## cubic Na$_3$OCl [Pm$\bar{3}$m]
r²SCAN results
high-frequency dielectric constant: 2.65
ε$_{ion}$: 11.9
optical index n: 1.63
n$_{max}$ − n$_{min}$: 0.000
below-gap reflectance: 0.057
electronic dipole polarizability: 7.56 Å³ per formula unit